Simulation summary

Formula; System; Theory; Remark; Result
amorphous InGaZnO4 bearing OH, in a rearranged configuration; recoil ejection of Ga from the surface, 16.41 eV Ga recoil perpendicular to and away from the surface, site 1.74 Å below the outermost atom, 4 Ga–O surface bonds, cell area 1.16 nm², 0 K, one run; r2SCAN molecular dynamics; a learned potential made the glass; "net upward shift of the gallium atom 8.04 fs into the trajectory 0.54 angstrom; net upward shift of the gallium atom 16.53 fs into the trajectory 1.07 angstrom; net upward shift of the gallium atom 24.02 fs into the trajectory 1.51 angstrom; net upward shift of the gallium atom 34.52 fs into the trajectory 2.04 angstrom; net upward shift of the gallium atom 45.02 fs into the trajectory 2.51 angstrom; net upward shift of the gallium atom 57.02 fs into the trajectory 3.00 angstrom"
hydroxylated monoclinic ZrO2 (001) facet with 7.5 μ-OH groups per nm²; "C atom (in C9H21O3Ti; bonded to 3 H and C; one of 6 alike) of the adsorbed product of the step O-H* + Ti(OiPr)4 → O-Ti(OiPr)3* + iPrOH, surface concentration Γ = 0.93 nm⁻²"; r2SCAN on r2SCAN+rVV10 geometries; the product may have lower forms; "initial-state Bader charge of C (no core hole) -0.08 e; atoms-in-molecules (AIM) charge on C with the core vacancy present and its charge counted -1.12 e; change in adsorbate Bader electron population from the ground state to the core-hole state (overestimates electron transfer) 0.14; range of initial-state C 1s core-level shifts among like atoms (max − min) 0.44 eV"
the reaction Rh(C2H4)2(Cp)* → Rh(cyclo[CCHCHCHCH])(C2H4)2* + H* on Rh(211) precovered with 7.9 NH per nm²; 1.78 nm² cell; r2SCAN+rVV10//rev-vdW-DF2; "the same calculation in rev-vdW-DF2 missed its lab check on clean surfaces' barriers; the slab's lower magnetic state isn't used"; "reaction barrier measured from the adsorbed reactant 0.85 eV; apparent activation energy relative to the gas-phase reactant -0.22 eV"
Bi–K co-substituted BaTiO3 perovskite, 1 Bi + 1 K on Ba sites in a 8-f.u. cell; lowest-energy configuration found, zero stress, space group P4mm, pseudocubic axes with a ≤ b ≤ c; LDA; "the same calculation in PBEsol on the r2SCAN+rVV10 structure missed its lab check; functionals give different space groups"; "a-axis high-frequency permittivity ε∞ 6.47; relative permittivity at optical frequencies for E ∥ b 6.47; c-axis electronic dielectric constant 5.88"
Si3H8 adsorbed on Si-terminated Mo3Si(110) precovered with 3.7 PF3 per nm²; 1.35 nm² cell; RPBE//rev-vdW-DF2; "the same calculation in rev-vdW-DF2 missed its lab check on clean surfaces; the layer rearranges into a higher form than its reference, and a lower one may exist"; energy of adsorption (negative = exothermic) 0.55 eV
monoclinic Ga2O3; oxygen-site carbon adjacent to gallium-site beryllium, charge +1, at a 4-fold site of Ga, 4-fold site of Ga and a 3-fold site of O, C1 symmetry, atom: the defect's Be, with 2 O and 1 C as neighbours; r²SCAN; -; "highest local vibrational mode (LVM) frequency with only this atom allowed to move 932 cm^-1; Einstein-oscillator wavenumber ν̃_E for one atom vibrating along its second-stiffest axis in an otherwise rigid lattice 836 cm^-1; lowest principal Einstein frequency of the atom with the rest of the lattice held fixed 449 cm^-1"
fluorite CaF2; calcium-site niobium; HSE06; -; "nearest-neighbour Nb–F distance, charge state +3 1.96 angstrom; off-center displacement of Nb (charge state +3) 0.01 angstrom; nearest-neighbour Nb–F distance, charge state +2 2.06 angstrom; off-center displacement of Nb (charge state +2) 0.02 angstrom; nearest-neighbour Nb–F distance, charge state +1 2.20 angstrom; off-center displacement of Nb (charge state +1) 0.00 angstrom"
amorphous InGaZnO_x (In/Ga/Zn molar ratio 1/3/6); O atom (bonded to 4 Zn at 1.95 to 2.11 Å), melt-quench model no. 6, without defects; HSE06 on r2SCAN geometries; "such values missed their lab check; a learned potential made the glass"; electric quadrupole coupling constant C_Q of the O-17 nucleus 3.54 MHz
fluorinated bixbyite Y2O3(111), F areal density 3.1 × 10¹⁴ cm⁻²; top Y atom (originally bonded to 3 O and 3 F) carrying 1 OCH3 (the surface has 1 F fewer), A = 1.94 nm² per surface cell; r2SCAN+rVV10; -; "QTAIM charge of the Y atom 2.24 e; total Bader charge on the ligands -0.79 e; outward movement of the Y atom 0.00 angstrom; shortest bond distance from the Y atom to the surface 2.18 angstrom; CN of Y to the surface (remaining bonds, excluding ligands) 5"
interstitial H near the HfO2/Si(001) interface; amorphous HfO2 against the lower Si(001) face, interface 2, 0.6 Å into the HfO2, with 1 O bond(s) at charge +1 and 1 Si bond(s) at charge -1; HSE06; "one site in one model; this method missed its lab check"; "thermodynamic transition level ε(+1/-1) relative to the Si valence band maximum 0.80 eV; (+1/-1) charge transition level below the CBM of Si 0.32 eV; (+1/-1) charge transition level above the a-HfO2 VBM 3.65 eV; separation between the amorphous HfO2 conduction-band edge and the +1/-1 trap level, EC − Et 1.90 eV"
isolated slab with 6 metal-atom layers built from bulk P21/c Hf0.5Zr0.5O2 in the (-111) orientation; Hf and Zr in alternate planes, with 2 H2O taken up on each face, doped with 1 Si for Hf per 44 Å² cell, dopants in the outermost cation layer at the face with the higher vacuum level before doping; one-shot HSE06 on r2SCAN+rVV10 orbitals and geometries; "not checked against measurements; includes a lasting rearrangement of the host"; Si dopant formation energy with α-cristobalite as the source and m-HfO2 as the sink 1.045 eV per Si
the gas-phase oxidative addition Pt(acac)2 + CH3OH → PtH(CH3O)(acac)2; acac: acetylacetonate; transition-state theory with Eckart tunneling on PW6B95-D3(BJ)//ωB97X-D3(BJ); "the same calculation in ωB97M-V missed its lab check on rates; may be far slower at low pressure"; "log₁₀[k∞(100 °C)/(cm³ molec⁻¹ s⁻¹)] -41.6; log₁₀[k∞(200 °C)/(cm³ molec⁻¹ s⁻¹)] -35.8; log₁₀[k∞(300 °C)/(cm³ molec⁻¹ s⁻¹)] -32.0; log₁₀[k∞(400 °C)/(cm³ molec⁻¹ s⁻¹)] -29.2"
sublimation Fe2(hmds)2(NHtBu)2(s) → Fe2(hmds)2(NHtBu)2(g); disordered molecular crystal modeled as ordered, space group P21/c, 2 formula units in the primitive cell; PBE0-D4//rev-vdW-DF2; "the same calculation in rev-vdW-DF2 missed its lab check on differences between like compounds; the crystal's bond lengths may be wrong, to judge by measurements"; "E_sub (no ZPE or thermal corrections) 122.5 kJ mol⁻¹; molar enthalpy of sublimation at T = 298 K, taken as the electronic sublimation energy minus 2RT 117.6 kJ mol⁻¹; dispersion component (D4) of the static energy of sublimation 145.8 kJ mol⁻¹"
prereactive complex in the gas-phase abstraction reaction of IrH(CO)4 with NH2 forming Ir(CO)4 and NH3; doublet state; ωB97M-V//ωB97X-D3(BJ); "not checked against measurements; strong spin-orbit coupling is left out"; H(298 K) − ΣH(free reactants, 298 K) -7.7 kJ mol⁻¹
CH3OH on acac-precovered Ir(211) (1.6 acac/nm²); 1.82 nm² cell, acac: acetylacetonate; optB88-vdW//rev-vdW-DF2; "the same calculation in rev-vdW-DF2 missed its lab check on clean surfaces; the layer has a lower arrangement that the search missed; the search may have missed a lower arrangement of the layer"; energy of adsorption (negative = exothermic) -1.11 eV
R3m InGaZnO4 with 11.1% of the In atoms replaced by Pb (1.4×10²¹ cm⁻³); ordered uncharged dopants in a crystal with separate gallium and zinc layers, r2SCAN-optimized lattice of the undoped material, spin-orbit effects ignored; TASK on r2SCAN geometries; not checked against measurements; "calculated centroid of the majority-spin Pb s-derived in-gap level, measured from the valence band maximum 1.51 eV; calculated lowest energy of the majority-spin Pb s-like state in the forbidden gap, measured from the valence-band maximum 1.26 eV; calculated maximum energy of the majority-spin Pb s-derived gap states above the VBM 1.57 eV; occupancy of the majority-spin in-gap Pb s level 100 %; fraction of the majority-spin Pb s in-gap state localized on Pb 36 %"